DFT results

Formula	Symmetry	System	Functional	Remark	Result
rhombohedral Zn-Al compound ZnAl(0001) slab	R-3m	-	the study of adsorption in HSE06+D4 (starting from r2SCAN's structures)	-	chlorine adsorption energy E_ads at the HSE06-D4 level -0.86 eV
Mg12Zn7Al2	Cmmm	(001) surface	the study of adsorption in HSE06+D4 (starting from r2SCAN's structures)	on one of two sides that nearly tie	chlorine adsorption energy E_ads at the HSE06-D4 level -1.80 eV; HSE06-D4 adsorption energy of Cl relative to that of OH -0.41 eV
rhombohedral iron molybdenum oxide (Fe2Mo3O12)	R-3	(01-12) surface plane, slab: large	the study of adsorption in HSE06+D4 (starting from r2SCAN's structures)	-	chlorine adsorption energy E_ads at the HSE06-D4 level 1.92 eV; fluorine adsorption energy E_ads at the HSE06-D4 level 2.65 eV; E_ads(Cl) − E_ads(F) (HSE06+D4) -0.73 eV